Computed values

[r2SCAN] an O vacancy with added 2 H near the interface of SiO2 on the polar faces of 4H-SiC (model 3), 0.8 Å into the amorphous SiO2 from interface 1, the Si face, (0001), of 4H-SiC against SiO2 (remark: one site in one model; not checked against measurements): binding energy (positive if bound) relative to 2 separate atoms of interstitial H 5.0 Å into the amorphous SiO2 (Fermi level at the VBM of 4H-SiC) = 1.57 eV, binding energy (positive if bound) relative to 2 separate atoms of interstitial H 5.0 Å into the amorphous SiO2 (Fermi level at mid-gap of 4H-SiC) = 3.33 eV, binding energy (positive if bound) relative to 2 separate atoms of interstitial H 5.0 Å into the amorphous SiO2 (Fermi level at the CBM of 4H-SiC) = 1.81 eV